CeOS (space group P3m1) by MACE-MPA-0+D3(BJ) (machine-learned potential) => lowest optical phonon at the zone centre (negative if imaginary) 22.93 cm⁻¹
PtHg2GaPb2 (space group R-3m) by DFT (PBE) => lowest optical phonon at the zone centre (negative if imaginary) 26.82 cm⁻¹
Hf3C2N (space group C2/m) by PET-MAD-S 1.6 (machine-learned potential) => lowest optical phonon at the zone centre (negative if imaginary) 105.8 cm⁻¹
In2GaAl2P5 (space group Cm) by PET-OMAD-S (machine-learned potential) => lowest optical phonon at the zone centre (negative if imaginary) 58.21 cm⁻¹
CoNiGe2Si2 (space group R-3m) by PET-OMat-S (machine-learned potential) => lowest optical phonon at the zone centre (negative if imaginary) 85.92 cm⁻¹
Na2CoSnO4 (space group C2/m) by DFT (PBE) => lowest optical phonon at the zone centre (negative if imaginary) 147.0 cm⁻¹
TaNbN2 (space group P-6m2) by DFT (PBEsol) => lowest optical phonon at the zone centre (negative if imaginary) 183.4 cm⁻¹
ordered Sb2Se1.5Te1.5 (space group C2/m) by DFT (PBE) => lowest optical phonon at the zone centre (negative if imaginary) 27.28 cm⁻¹
Zr3WRu2Si3 (space group Amm2) by PET-OMat-S (machine-learned potential) => lowest optical phonon at the zone centre (negative if imaginary) 125.9 cm⁻¹
Ga2AlPAs2 (space group Cm) by DFT (PBEsol) => lowest optical phonon at the zone centre (negative if imaginary) 82.00 cm⁻¹
Cu3In2AlO6 (space group C2/m) by DFT (PBE) => lowest optical phonon at the zone centre (negative if imaginary) 60.67 cm⁻¹
InCu2Sb (space group P-6m2) by DFT (PBE) => lowest optical phonon at the zone centre (negative if imaginary) 101.0 cm⁻¹
FeNi2 (space group Pmmm) by MACE-MPA-0 (machine-learned potential) => lowest optical phonon at the zone centre (negative if imaginary) 96.82 cm⁻¹
Na2ZnSnO4 (space group C2/m) by DFT (PBEsol) => lowest optical phonon at the zone centre (negative if imaginary) 135.5 cm⁻¹
ordered W0.5Mo0.5N (space group P3m1) by DFT (PBEsol) => lowest optical phonon at the zone centre (negative if imaginary) 92.73 cm⁻¹
HfZr5N6 (space group C2/m) by DFT (PBEsol) => lowest optical phonon at the zone centre (negative if imaginary) 126.5 cm⁻¹